Calculated properties

1. PbRhZrLi (space group F-43m): MS2 E_f -0.6 eV atom⁻¹
2. WZrSi (space group Pnma): r²SCAN lowest zone-center optical phonon frequency (negative if imaginary) 114.4 cm-1
3. SnAu2MgSr (space group I-4m2): HSE06 V/N 24 Å^3/atom
4. Pd7Te (space group Fm-3m): PET-MAD-S 1.6 (machine-learned potential) (remark: without LO-TO splitting) top zone-centre optical mode 205 cm-1
5. HgMg5O6 (space group P4/mmm): PBEsol mean density of states in a window of roughly ±0.4 eV centred on EF 0.033 states/eV per atom, VRH shear modulus G 70.92 GPa, isotropic Young's modulus in the Voigt–Reuss–Hill (VRH) scheme 182.5 GPa, elastic stiffness constant C11 290.0 GPa, elastic stiffness constant C12 86.63 GPa, elastic stiffness constant C13 93.95 GPa
6. AuCsC2 (space group P4/mmm): TM E_f 0.3 eV atom⁻¹
7. Ga5InAs6 (space group P3m1): PET-OMat-S+D3(BJ) (machine-learned potential) bulk modulus B0 63 GPa
8. Ti2Hf2CN (space group Cmmm): r²SCAN+SOC mean density of states in a window of roughly ±0.2 eV centred on EF 0.483 states/eV per atom
9. Bi4As2SeS3 (space group Cm): SevenNet-l3i5 (machine-learned potential) bulk modulus B0 18 GPa
10. VZr2HfN4 (space group I4/mmm): PBEsol (remark: not the ground state) V/N 11 Å^3/atom
11. GaRb4Br5 (space group I4): PBEsol E_f -1.6 eV atom⁻¹
12. V2Mg2I3Br5 (space group Cm): r²SCAN+D3(BJ)-ATM (remark: not the ground state) V/N 29 Å^3/atom